{"formula": "cubic NaSr₂O₆I", "sg": "Fm3̄m", "xc": "HSEsol", "calculated band gap [eV]": 4.89}
{"formula": "monoclinic Cd₃Hg₂S₂Te₃", "sg": "Cm", "case": "(010) face, 8.8 Å slab", "xc": "r2SCAN", "calculated band gap [eV]": 1.49}
{"formula": "tetragonal CoNiCu", "sg": "P4/nmm", "case": "(100) face, 4.9 Å slab", "xc": "HSE06", "calculated band gap [eV]": 0.00}
{"formula": "monoclinic CsHSe", "sg": "P2₁/m", "xc": "r2SCAN", "calculated band gap [eV]": 3.20}
{"formula": "monoclinic BaHg₂AlGe", "sg": "C2", "xc": "PBEsol", "calculated band gap [eV]": 0.00}
{"formula": "YNi4Sb2", "sg": "P42/mnm", "case": "(100) surface, 7.4 Å film", "xc": "optPBE-vdW", "calculated band gap [eV]": 0.00}
{"formula": "Au₃Sn₂Sb", "case": "slab model of the (110) surface, approximately 13 Å thick, indexed in the ordered unit cell, with Si on the outermost Sn sites", "xc": "HISS", "calculated band gap [eV]": 0.00}
{"formula": "orthorhombic Ag₃Au₃Cu", "sg": "Imm2", "xc": "HSE06", "calculated band gap [eV]": 0.00}
{"formula": "tetragonal Y₃Cu", "sg": "P4/mmm", "case": "(110) face, 4.9 Å slab", "xc": "r2SCAN", "calculated band gap [eV]": 0.00}
{"formula": "Pt2Se3Te", "sg": "P2/m", "case": "sheet, 2 layers", "xc": "r2SCAN+rVV10", "calculated band gap [eV]": 0.00}
{"formula": "monoclinic CuNiO₂", "sg": "C2/m", "xc": "r2SCAN+rVV10", "remark": "doubtful", "calculated band gap [eV]": 0.33, "experiment": "CuNiO2 (phase not stated): band gap 2.4 eV (sol-gel film on p-Si)"}
{"formula": "rhombohedral Ti₂InN", "sg": "R3m", "xc": "HSE06", "calculated band gap [eV]": 0.00, "experiment": "Ti2InN (Cr2AlC type, P63/mmc): band gap 0 eV (a metal, no gap)"}
{"formula": "tetragonal Sr₄Au₂N", "sg": "I4/mmm", "case": "(100) face, 7.6 Å slab", "xc": "HISS", "calculated band gap [eV]": 0.00}
{"formula": "TiGe₂", "case": "slab model of the (0001) surface, ~11 Å thick, outermost Ti replaced by Hf", "xc": "HSE06", "calculated band gap [eV]": 0.00}
{"formula": "AuNiBi2", "sg": "P-3m1", "xc": "HSEsol+SOC", "calculated band gap [eV]": 0.00}
{"formula": "orthorhombic Ag₅Sn", "sg": "Cmmm", "xc": "LDA (VWN)", "calculated band gap [eV]": 0.00}
{"formula": "monoclinic FeIr₅", "sg": "Cm", "case": "(010) face, 4.1 Å slab", "xc": "HSE12s", "calculated band gap [eV]": 0.00}
{"formula": "orthorhombic Ni₂AgSn", "sg": "Ama2", "case": "(100) face, 8.8 Å slab", "xc": "PBEsol", "calculated band gap [eV]": 0.00}
{"formula": "WCr", "sg": "Pm-3m", "xc": "HSE06", "calculated band gap [eV]": 0.00}
{"formula": "orthorhombic In₂TeMoO₈", "sg": "Cmmm", "case": "(010) face, 10.4 Å slab", "xc": "HISS", "calculated band gap [eV]": 0.75}
{"formula": "orthorhombic BaMg₅Pt₂", "sg": "Immm", "case": "(010) face, 4.1 Å slab", "xc": "v2-sregTM", "calculated band gap [eV]": 0.00}
{"formula": "orthorhombic HfTi₃V₂Si₄Ge₂", "sg": "Pmm2", "xc": "TM", "calculated band gap [eV]": 0.00}
{"formula": "monoclinic Sn₂Ge₂S₃Se₅", "sg": "Pm", "case": "two-dimensional (2D) nanosheet, number of layers: 2", "xc": "rVV10", "remark": "doubtful: the gap is so narrow that the bands may be crossed or inverted", "calculated band gap [eV]": 0.13}
{"formula": "AuBi", "case": "slab model of the (101̄0) surface, ~12 Å thick, outermost Bi replaced by Sn", "xc": "HSE06", "calculated band gap [eV]": 0.00}